Calculated properties

Calculations on In₂Sc₃AlN₆ (Pm, no. 6) with WC yield an effective mass of electrons of 0.47 mₑ.
Calculations on 3R-CuAlO₂ with HSE yield an effective mass of electrons of 0.68 mₑ.
With GGA-PBEsol, we obtain for LaTiNbO₆ (P-31c, no. 163) (remark: doubtful) an effective mass of electrons of 2.68 mₑ.
With LDA, we obtain for ordered Ti₀.₅Zr₀.₅O₂ (C2/m, no. 12) (+3% [001] uniaxial strain) (remark: doubtful) an effective mass of electrons of 2.65 mₑ.
Calculations on CuPS₃ (P4₂/mnm, no. 136) (at a pressure of 1 GPa) with GGA-PBEsol (remark: doubtful: the result may have an error that comes from the set-up or the analysis) yield an effective mass of electrons of 1.84 mₑ.
With LDA, we obtain for Cd₃STe₂ (Imm2, no. 44) ((001)-plane biaxial strain: -1%) an effective mass of electrons of 0.06 mₑ.
With TM, we obtain for SnPb₃STe₃ (P3m1, no. 156) (remark: doubtful: the cell isn't fully relaxed) an effective mass of electrons of 0.33 mₑ.
Calculations on C₂Cl₄N₃P (Cmcm, no. 63) with rVV10 (remark: doubtful) yield an effective mass of electrons of 3.62 mₑ.